interstitial H in amorphous In-Zn oxide (In:Zn = 1:5), Fermi level at the conduction band minimum, against ½H2; HSE06 (relaxed in HSE06) (remark: a learned potential made the glass; not checked against measurements; some of its traps are shallow in r2SCAN, and may ionise in a larger cell); standard deviation over sites of the formation energy (charge -1) 0.35 eV
interstitial H in amorphous In2O3 (in cells of 150 atoms), electron chemical potential at the CBM, ½H2 as the reservoir; HSE06 (relaxed in HSE06) (remark: a learned potential made the glass; not checked against measurements; some of its traps are shallow in r2SCAN, and may ionise in a larger cell); standard deviation over sites of the formation energy (charge -1) 0.77 eV
interstitial Cl in non-crystalline In-Ga oxide of metal ratio In:Ga = 1:5, electron chemical potential at the CBM, ½Cl2 as the reservoir; DD-PBE0 (remark: a learned potential made the glass; not checked against measurements); standard deviation over sites of the formation energy (charge -1) 0.44 eV
interstitial Cl in non-crystalline Ga-Zn oxide of metal ratio Ga:Zn = 2:1, electron chemical potential at the CBM, ½Cl2 as the reservoir; HISS (remark: a learned potential made the glass; not checked against measurements); standard deviation over sites of the formation energy (charge -1) 0.52 eV